Simulation summary

Ni1 Sc1 Ti1 (P-62m, #189), point defect Nb_Sc, 1-in-9 replacement
functional: hybrid DFT (HSE06)
remark: doubtful: it includes the strain energy of another functional's geometry
energy of substitution: 0.9 eV